DFT results

According to r²SCAN+rVV10, ordered Ba<sub>0.25</sub>Ca<sub>0.75</sub>S [P4/mmm, tetragonal] has an effective mass of holes in the a–b plane of 0.53 m₀ and a m*<sub>h</sub>,∥c of 9.9 m₀.
At the r2SCAN meta-GGA level, MgZrRhIn [F-43m, cubic] shows an E(VB) − E(VB−1) of 0.00 eV.
According to r2SCAN meta-GGA, SrPdSi [P21/c] has a strontium electric field gradient (V<sub>zz</sub>) of 2.20 ×10²¹ V/m², an EFG asymmetry parameter η at the Sr site of 0.94, an absolute value of eQV_zz/h at the strontium nucleus of 16.2 MHz, a max. NQR freq. (Sr) of 2.49 MHz, a palladium electric field gradient (V<sub>zz</sub>) of 11.0 ×10²¹ V/m² and an EFG asymmetry parameter η at the Pd site of 0.41.
At the r²SCAN+rVV10 level, Sr<sub>2</sub>CaP<sub>4</sub> [Fdd2, orthorhombic] shows an average volume of strontium atoms by Bader partitioning of 19.0 Å³, an average volume of calcium atoms by Bader partitioning of 14.6 Å³ and an average volume of phosphorus atoms by Bader partitioning of 30.0 Å³.
At the r²SCAN+rVV10 shifted to the HSE06 gap level, CuP<sub>4</sub>Se<sub>3</sub>I [Cmce, orthorhombic] shows a static refractive index n(0) of 2.66, a high-frequency relative permittivity of 7.06, a refractive index at 589 nm of 2.97, a Δn(λ → ∞) of 0.261, a birefringence at a wavelength of 589 nm of 0.429 and an optical absorption edge at 1 μm⁻¹ (direct transitions only) of 2.28 eV.
According to r2SCAN meta-GGA, CrNi<sub>14</sub>Al [P4/mmm, tetragonal] has a chromium electric field gradient (V<sub>zz</sub>) of -0.24 ×10²¹ V/m², an EFG asymmetry parameter η at the Cr site of 0.00, an absolute value of eQV_zz/h at the chromium nucleus of 0.882 MHz, a max. NQR freq. (Cr) of 0.441 MHz and an aluminum electric field gradient (V<sub>zz</sub>) of -0.03 ×10²¹ V/m².
According to r²SCAN+SOC, Ti<sub>4</sub>VNi<sub>3</sub> [P4/mmm, tetragonal] has a m<sub>L</sub>(V) with spins along the c direction of -0.017 μB and an orbital moment per V atom (M ∥ a) of -0.017 μB.
At the r2SCAN meta-GGA level, Na2PdSiP2 [Ibam] shows an enthalpy of formation of -0.5 eV atom⁻¹.